Simulation summary

Compound; System; Functional; Remark; Result
a Ge dangling bond (backed by two O and one Ge) near the interface of GeO2 on Ge(001) (model 2); 1.1 Å into the amorphous GeO2 from interface 1, total charge 0, reaction: Ge• + H2 → Ge-H + H; HISS; "one path at one site in one model; the products have a lower arrangement; not checked against measurements"; energy of the final state relative to the neutral dangling bond alone and H2 in the gas 1.23 eV
Si_3≡Si• defect near the interface of the HfO2/SiO2/Si(001) stack; 0.6 Å into the Si from interface 4, the lower (001) face of Si against SiO2, total charge 0, reaction: Si• + H2 → Si-H + H; LC-ωPBE; "one path at one site in one model; the released atom ends up bonded, not free; an end point may not be fully relaxed; the path dips below its end; the same calculation in HSE06 missed its lab check"; energy of the final state relative to the neutral dangling bond alone and H2 in the gas 0.73 eV
near-interface Ge dangling bond (back bonds: 2 Ge, 1 O) in Al2O3 on Ge(001); 0.3 Å into the Ge from interface 2, the lower (001) face of Ge against Al2O3, total charge 0, reaction: Ge• + H2 → Ge-H + H; HISS; "one path at one site in one model; the released atom ends up bonded, not free; an end point may not be fully relaxed; not checked against measurements"; "energy of the final state relative to the neutral dangling bond alone and H2 in the gas 0.41 eV; reaction energy from separated reactants to separated products 1.49 eV"
N dangling bond with three Ga back bonds close to the interface of SiO2 on (1-100) GaN; 0.8 Å into the GaN from interface 1, total charge 0, reaction: N• + H2 → N-H + H; HISS; "one path at one site in one model; the products have a lower arrangement; not checked against measurements"; energy of the final state relative to the neutral dangling bond alone and H2 in the gas -0.26 eV
unsaturated bond on a Ge atom bonded to three other Ge atoms, close to the interface of HfO2 on Ge(001); 0.7 Å into the Ge from interface 2, the lower (001) face of Ge against HfO2, total charge 0, reaction: Ge• + H2 → Ge-H + H; LC-ωPBE; "one path at one site in one model; the released atom ends up bonded, not free; an end point may not be fully relaxed; may include a change elsewhere in the stack; not checked against measurements"; "energy of the final state relative to the neutral dangling bond alone and H2 in the gas 0.46 eV; reaction energy from separated reactants to separated products 1.19 eV"
Si dangling bond back-bonded to three N atoms near the interface of Si3N4 on the polar faces of GaN; 1.0 Å into the amorphous Si3N4 from interface 2, the N face, (000-1), of GaN against Si3N4, total charge 0, reaction: Si• + H2 → Si-H + H; DFT (r2SCAN); "one path at one site in one model; the products have a lower arrangement; not checked against measurements"; energy of the final state relative to the neutral dangling bond alone and H2 in the gas 0.55 eV
Si3≡C• dangling bond near the Al2O3/4H-SiC(0001) interface; 0.9 Å into the 4H-SiC from interface 2, the C face, (000-1), of 4H-SiC against Al2O3, total charge 0, reaction: C• + H2 → C-H + H; DFT (r2SCAN); "one path at one site in one model; the released atom ends up bonded, not free; the products have a lower arrangement; the same calculation in HSE06 missed its lab check"; energy of the final state relative to the neutral dangling bond alone and H2 in the gas 0.61 eV
near-interface Si dangling bond with three C back-bonds at SiO2 on both polar faces of 4H-SiC, in model 2; 0.7 Å into the 4H-SiC from interface 1, the Si face, (0001), of 4H-SiC against SiO2, total charge 0, reaction: Si• + H2 → Si-H + H; RPBE; "one path at one site in one model; the end is hardly a minimum; the same calculation in HSE06 missed its lab check"; energy of the final state relative to the neutral dangling bond alone and H2 in the gas 1.59 eV
SiO2 on pseudomorphic Si0.75Ge0.25(110) with the in-plane lattice constant of Si; Si dangling bond (backed by three Si, a centre of the Pb family) near the interface, 0.9 Å into the Si0.75Ge0.25 from interface 1, total charge 0, reaction: Si• + H2 → Si-H + H; HISS; "one path at one site in one model; the released atom ends up bonded, not free; the products have a lower arrangement; the same calculation in HSE06 missed its lab check"; energy of the final state relative to the neutral dangling bond alone and H2 in the gas 0.43 eV
N dangling bond (backed by two Si) near the interface of Si3N4 on the polar faces of Al0.25Ga0.75N; 1.8 Å into the amorphous Si3N4 from interface 2, the N face, (000-1), of Al0.25Ga0.75N against Si3N4, total charge 0, reaction: among the atoms of N• + H2, a step that breaks N-H and N-H and forms N-Si, N-H and Si-H; HISS; "one path at one site in one model; the dangling bond's spin starts on another atom; the products have a lower arrangement; not checked against measurements"; energy of the final state relative to the neutral dangling bond alone and H2 in the gas -0.19 eV
gallium dangling bond back-bonded to three nitrogen atoms near the interface of HfO2 with the (0001) surface of GaN; 0.7 Å into the GaN from interface 1, the Ga face, (0001), of GaN against HfO2, total charge 0, reaction: Ga• + H2 → Ga-H + H; LC-ωPBE; "one path at one site in one model; the end was held apart, and is no minimum; the released atom ends up bonded, not free; not checked against measurements"; energy of the final state relative to the neutral dangling bond alone and H2 in the gas 1.04 eV
unsaturated bond on a Si atom bonded to three other Si atoms, close to the interface of Si2N2O on Si(001); 1.0 Å into the Si from interface 2, total charge 0, reaction: Si• + H2 → Si-H + H; HISS; "one path at one site in one model; the released atom ends up bonded, not free; an end point may not be fully relaxed; the path dips below its end; the same calculation in HSE06 missed its lab check"; energy of the final state relative to the neutral dangling bond alone and H2 in the gas 0.56 eV
an N dangling bond (backed by three Ga) near the interface of Al2O3 on Al0.25Ga0.75N(0001); 1.0 Å into the Al0.25Ga0.75N from interface 2, the N face, (000-1), of Al0.25Ga0.75N against Al2O3, total charge 0, reaction: N• + H2 → N-H + H; RPBE; "one path at one site in one model; not checked against measurements"; "energy of the final state relative to the neutral dangling bond alone and H2 in the gas 0.40 eV; reaction energy from separated reactants to separated products -0.01 eV"
three-coordinated Si dangling-bond site (all three neighbours O) near the interface of SiO2 on a Si(001) substrate, interface model 4; 3.3 Å into the amorphous SiO2 from interface 1, total charge 0, reaction: Si• + H2 → Si-H + H; LC-ωPBE; "one path at one site in one model; the products have a lower arrangement; the same calculation in HSE06 missed its lab check"; energy of the final state relative to the neutral dangling bond alone and H2 in the gas 0.35 eV
near-interface N-Si2 dangling bond in the Si3N4/Si(001) system; 4.4 Å into the amorphous Si3N4 from interface 1, total charge 0, reaction: N• + H2 → N-H + H; LC-ωPBE; "one path at one site in one model; the products have a lower arrangement; not checked against measurements"; energy of the final state relative to the neutral dangling bond alone and H2 in the gas -0.01 eV